First-principles data

Crystal  Space group  Case  Theory  Remark  Result
SnHfZn2O6  #146  -  HSE06  -  mixing enthalpy with respect to R-3 ZnSnO3 and R-3 ZnHfO3 19.53 meV atom⁻¹
CuPdSc2  #123  -  r2SCAN  -  crystal density 6.192 g/cm³; average distance from each atom to its closest neighbor 2.821 Å; lattice constant a 3.288 Å; unit-cell edge length c 6.445 Å; average distance from the Cu site to its 8 nearest neighbors 2.812 Å
ordered LiBeP0.5Sb0.5  #99  lattice parameters set to Li2Be2PAs values  rSCAN  -  theoretical minimum direct band gap 1.217 eV
AgZnPd4Ca4  #12  -  PET-OMAD-S (machine-learned potential)  -  transverse wave speed c_T in a polycrystalline solid 2.151 km/s; Θ_D (elastic) 260.4 K
PtSeSO8  #8  biaxial ε_∥ = +0.8%, (010) plane  r2SCAN+D3(BJ)  -  mean atomic volume 14 Å^3/atom
ZrTaMo2  Fm-3m  -  HSE06  -  theoretical band gap 0.0 eV
VIn3O4  #44  -  HSE06  -  theoretical minimum direct band gap 1.777 eV; orientationally averaged effective hole mass (harmonic average) 0.360 m₀
Al3PAs2  #119  -  PET-OMat-S+D3(BJ) (machine-learned potential)  without LO-TO splitting  highest Γ-point phonon frequency 433 1/cm
Ca2AuZn3  R-3m  -  PBEsol  -  softest optical mode frequency at q = 0 (negative if unstable) 79.41 1/cm; basal-plane resistivity due to electron-phonon scattering at 300 K 13.93 micro-ohm cm; phonon contribution to the c-axis resistivity at 300 K 14.36 micro-ohm cm; e-ph coupling constant 0.407; average distance an electron travels between collisions at 300 K 8.487 nm
Pd3Co  #123  -  CHGNet 0.3.0 (machine-learned potential)  without LO-TO splitting  highest Γ-point phonon frequency 157 1/cm
Mg2BaAs2O8  #148  -  r2SCAN  without LO-TO splitting  highest Γ-point phonon frequency 909 1/cm
FrBiN2  Fd-3m  on the lattice of FrNbN2  M08-SO  -  theoretical band gap 2.5 eV